compound	space group	case	functional	remark	total magnetic moment change ΔM upon vacancy formation [μ_B]
O12 Ru2 Y5	C2/m	neutral oxygen vacancy	r²SCAN	-	0.00
ordered Mg0.25Cd0.75Te	P-43m	neutral cadmium vacancy	r2SCAN+rVV10	-	1.14
Cd1 Cu2 S4 Si1	Pmn21	neutral sulfur vacancy	r2SCAN+rVV10	-	0.00
Ga1 Pt3 Sc4	R-3m	neutral gallium vacancy	r²SCAN	-	0.00
In1 Sb1 Te4	C2/m	neutral tellurium vacancy	r2SCAN+rVV10	-	0.00
ZnZr4N3	P63/mmc	neutral Zn vacancy	r²SCAN	-	0.00
Rh7 Sb6 Tb4	Im-3m	neutral antimony vacancy	r2SCAN+rVV10	4f moments left out	0.00
Li2Ti3O7	P21/m	neutral O vacancy	r²SCAN	-	0.00